Calculated properties

| Crystal | Space group | System | Theory | Remark | Result |
|---|---|---|---|---|---|
| CdAlAsS | R3m | - | DFT (r2SCAN) | - | volume 23.8 Å³/atom |
| Y2CuTe | Cmcm | - | DFT-PBEsol | - | volume 24.5 Å³/atom |
| W7Co6(10-11) slab | R-3m | 4.1 Å slab | hybrid DFT (HSE06) | doubtful: it includes the strain energy of another functional's geometry | surface energy 3.71 J/m2 |
| Ca2LaIr | Pnma | (010) surface, 9.6 Å film | hybrid DFT (HSE06) | - | work function 2.58 eV |
| Sc4CSn2(0 0 1) slab | I4/mmm | 22.2 Å slab | DFT (r2SCAN) | - | mean distance to the nearest neighbour 2.481 Å; distance between the film's outermost nuclei 19.43 Å; shortest distance between two atoms 2.225 Å |
| Co3Cu3S8 | R-3m | - | DFT (r2SCAN) | - | density of states within about 0.4 eV of the Fermi level 0.513 states/eV per atom |
| Cu2SiSe3 | Imm2 | neutral Ar interstitial, 30-atom cell | DFT (r2SCAN) | - | density of states within about 0.4 eV of the Fermi level 0.105 states/eV per atom |
| K2IrBr6 | C2/m | (001) surface, 17.8 Å film | DFT (LDA) | - | magnetic moment 0.04 μB/atom |
| FePd2Cu | - | thin (100)-oriented layer, ~8 Å thick ({110} of the parent tetragonal lattice), outermost Cu replaced by Zn | DFT-PBEsol | - | mean distance to the nearest neighbour 2.576 Å; height between the outermost atoms 5.985 Å; distance from a replaced site to the nearest atom of the rest of the film 2.629 Å |
| Hf2Rh6C | Fm-3m | - | PET-OMAD-S (machine-learned potential) | without LO-TO splitting | highest zone-center phonon 570 cm-1 |
| TaTiNbW4Cr | Cm | - | DFT-PBEsol | - | volume 15.5 Å³/atom |
| Co6GaAl5(0 1 0) slab | Cmmm | 18.0 Å slab | hybrid DFT (HSE06) | - | density of states within about 0.2 eV of the Fermi level 0.218 states/eV per atom |
| Bi2Se3 | R-3c | Se_i^×, 30-atom host supercell, Se-rich regime | hybrid DFT (HSE06) | doubtful: it includes the strain energy of another functional's geometry | formation energy 0.77 eV |
| CrMn2AuN | P2 | Sb_Au, sublattice concentration 1/6 | HISS | - | net spin moment of the cell 0.737 μB; largest spin moment on one atom 3.738 μB |
| MgZn2S3 | P31m | Se_S (next to 4 Zn), sublattice concentration 1/18 | DFT-PBEsol | - | computed widest gap near the Fermi level 2.292 eV; computed gap between filled and empty levels 2.292 eV |
| MgCN2 | R-3m | - | HISS | - | computed widest gap near the Fermi level 5.861 eV; computed gap between filled and empty levels 5.861 eV |